Simulation summary

At the r2SCAN+SOC level, Cd substituting for Mo in TaMoN (P4/nmm) (1 in 8) shows a density of states within about 0.4 eV of the Fermi energy of 0.344 states/eV per atom.
According to r2SCAN meta-GGA, Pb incorporated on the In sublattice (site 1 of 3) in La2RhIn8 (Cmmm) (substituted fraction x = 1/24) has a density of states within about 0.4 eV of the Fermi energy of 0.381 states/eV per atom.
According to r2SCAN+D3(BJ), Ti incorporated on the Hf sublattice (10-fold site) in Hf3Te2 (I4/mmm) (with 16.7% titanium) has a density of states within about 0.4 eV of the Fermi energy of 0.573 states/eV per atom.
According to r2SCAN-L, Y2RhSi2 (C2/m) has a density of states within about 0.4 eV of the Fermi energy of 0.625 states/eV per atom.
According to DFT-LDA, TiSnNbS6 (Cm) has a density of states within about 0.4 eV of the Fermi energy of 0.371 states/eV per atom.
At the r2SCAN meta-GGA level, a neutral S monovacancy (site 3 of 4) in ZrTi2VS8 (P-1) (cell size N_atoms = 36) shows a density of states within about 0.4 eV of the Fermi energy of 0.257 states/eV per atom, a spin polarization near the Fermi level of 80.08 %, a total spin magnetic moment of the cell of 5 μB and a largest local spin magnetic moment μ_spin of 1.650 μB.
According to HISS, Ca2Pd3Zn (R-3m) has a density of states within about 0.4 eV of the Fermi energy of 0.261 states/eV per atom.
At the DFT (PBEsol) level, neutral antisite Al on the La sublattice in LaTiAlGe2 (I-4m2) (cell size N_atoms = 25) shows a density of states within about 0.4 eV of the Fermi energy of 0.684 states/eV per atom.
At the DFT (PBEsol) level, a neutral Fe vacancy (site 2 of 3) in ScFeAl (Amm2) (36-atom cell) shows a density of states within about 0.4 eV of the Fermi energy of 0.792 states/eV per atom, a spin polarization near the Fermi level of -10.67 %, a total spin magnetic moment of the cell of 12.09 μB and a largest local spin magnetic moment μ_spin of 1.764 μB.
At the DFT-LDA level, Re3As7 (Im-3m) shows a density of states within about 0.4 eV of the Fermi energy of 0.470 states/eV per atom.
According to DFT (PBEsol), Ag incorporated on the Ti sublattice in Cu3Au-type TiIr3 (substituted fraction x = 1/8) has a density of states within about 0.4 eV of the Fermi energy of 0.819 states/eV per atom.
At the r2SCAN meta-GGA level, Zn substituting for Au (site 3 of 4) in PdAu9Ag2 (P4/mmm) (1 in 36) shows a density of states within about 0.4 eV of the Fermi energy of 0.274 states/eV per atom.
At the rVV10 level, Zn substituting for Ni in NbNiTe5 (P21/m) (1 in 4) shows a density of states within about 0.4 eV of the Fermi energy of 0.398 states/eV per atom.
At the r2SCAN meta-GGA level, Zr substituting for Hf in HfNi2B2 (I4/mmm) (1 in 5) shows a density of states within about 0.4 eV of the Fermi energy of 0.517 states/eV per atom.
At the rev-vdW-DF2 level, Bi substituting for Te in Pt2Se3Te (P2/m) (1 in 4) shows a density of states within about 0.4 eV of the Fermi energy of 0.283 states/eV per atom.
At the r2SCAN meta-GGA level, neutral antisite Rh on the Pt sublattice (site 2 of 2) in MnRhPt6 (I4/mmm) (cell size N_atoms = 32) shows a density of states within about 0.4 eV of the Fermi energy of 1.059 states/eV per atom, a total spin magnetic moment of the cell of 0.000 μB and a largest local spin magnetic moment μ_spin of 4.252 μB.